First-principles data

Ag8Ni in I4/mmm, -1.5% biaxial strain in the (001) plane | HSE12 | volume: 16.8 Å^3/atom
Ba2IrRhNb2F2 in P-4m2, no. 115, in the Ba2IrRhSb2F2 lattice | vdW-DF3-opt2 | density of states within about 0.2 eV of the Fermi energy: 1.078 states/eV per atom
Ge2SiN4 in I-42d, no. 122, uniaxial strain ∥ [001]: -2% | HSE | lowest photon energy hν with α ≥ 10 μm⁻¹: 6.029 eV | reflectance (589 nm): 12.84 % | RI at 589 nm: 2.117 | k at 589 nm: 0.000 | RI at 193 nm: 2.645 | k at 193 nm: 0.239
NaAuSe in Cmme, no. 67 | r²SCAN | lowest q = 0 optical phonon frequency ν_opt (minus sign if imaginary): 46.10 cm⁻¹